DFT results

formula & symmetry & system & method & remark & result \\
\hline
NO adsorbed on amorphous Al2O3 with 7.2 OH per nm² & - & coverage 0.90 per nm², intact & rev-vdW-DF2//r2SCAN+rVV10 & not checked against measurements; one small patch, and a learned potential made the glass; the surface is metastable, as it has a lower form & energy of adsorption, negative when adsorption is favorable -0.35 eV \\
amorphous phase of InGaZnO$_4$ (3 K/ps quench) & - & Ga atom (bonded to 5 O; 3.95 Å from the defect) at an O vacancy (charge 0; the missing O was bonded to 1 In, 1 Ga and 2 Zn; nearest metals Zn at 1.7 Å, Ga at 1.8 Å, Zn at 2.3 Å, In at 2.4 Å and Zn at 2.9 Å) & LAK on r2SCAN geometries & such values missed their lab check; a learned potential made the glass & ⁷¹Ga C_Q -13.5 MHz \\
P21/c monoclinic phase of Hf$_{0.5}$Zr$_{0.5}$O$_2$ with Ba dopants at 3.12% of cation sites and charge-neutralizing O vacancies at 1.56% of sites & - & clamped to the polar phase's (111) plane at +1% biaxial strain, in its own lowest orientation, one quasi-random Zr16Hf15BaO63 cell & LDA & not checked against measurements & mean strain-clamped static permittivity, electronic plus ionic 19.8; static permittivity normal to the film at fixed strain, with its long axis at about 55° to the film's normal, its twofold axis at about 55° to the film's normal and the normal within its obtuse angle 21.1; mean electronic dielectric constant 5.32; lowest eigenvalue of the clamped static dielectric tensor 17.5; median principal value of the static relative permittivity tensor, constant strain 20.3; largest principal static relative permittivity ε^S 21.5 \\
bare Ru(0001) & - & reaction Hf(NO3)4 → HfN4O12* (with its ring open) at a full inhibitor layer of acetic acid (bound by AcOH → C2H3O2* + ½ H2; 7.6 per nm²), less one molecule per cell,, 1.57 nm² cell & rev-vdW-DF2//r2SCAN+rVV10 & not checked against measurements; the top may be a constrained point on the way into the layer & apparent barrier (transition state vs. separated reactants) -0.01 eV \\
α-quartz SiO2 & P3221 & Ga on Si's site next to interstitial H, net spin 1 μB at charge -1 and 0 μB at charge -2, in a metastable form at charge -2 & HISS & it has rearranged away from the named sites; one charge is never the lowest (negative U); the pair isn't bound at some charges; such values missed their lab check & vertical absorption energy for exciting an electron from the defect at charge -2 to the conduction band 3.99 eV; vertical emission energy for radiative capture of a hole by the defect in charge state -2 4.99 eV \\
hydroxylated monoclinic HfO$_2$(001) surface bearing 7.6 bridging OH/nm², after 3.8 OH/nm² were substituted by Cl & - & reaction OH(surface) + HCl(g) → Cl(surface) + H2O(g), 1.05 nm² cell & rev-vdW-DF2//r2SCAN+rVV10 & not checked against measurements & avg. reaction energy, zero to current coverage 0.01 eV; mean energy of reaction for raising the coverage from 1.9 per nm² to this value 0.04 eV \\
amorphous Si3N4 with 4.3 NH2 and 4.3 NH per nm² & - & reaction N-H* + HfCl4 → N-HfCl3* + HCl (first ligand exchange), 1.16 nm² cell & r2SCAN+rVV10 & one patch of a glass that a learned potential made & ZPE correction to the activation barrier, relative to the adsorbed state -0.13 eV; difference in zero-point energy between the transition state and the separated reactants -0.07 eV; ZPE correction to the adsorption energy of the unreacted adsorbed state 0.06 eV \\
the reaction cyclo[C(CH2CH3)CH2CH2CHCH]* → EtCpH* + H* on Si-terminated IrSi(011) (axes b < a < c) & - & EtCpH: 1-ethylcyclopentadiene & RPBE//rev-vdW-DF2 & not checked against measurements & ΔE$_r$ (each adsorbed species calculated separately) 0.18 eV \\